Computed values

Task: estimate the LAK on r2SCAN geometries result for a Ga atom (bonded to 4 O; 3.59 Å from the defect) at an O vacancy (charge 0; the missing O was bonded to 1 In, 1 Ga and 1 Zn; nearest metals Ga at 1.5 Å, Zn at 1.7 Å, In at 2.3 Å, Zn at 3.0 Å and Zn at 3.2 Å) in reduced-density amorphous InGaZnO4 (ρ = 5.24 g cm⁻³) (remark: such values missed their lab check; a learned potential made the glass; the structure isn't a minimum in HSE06).
Answer: ⁷¹Ga quadrupolar coupling constant C_Q -14.3 MHz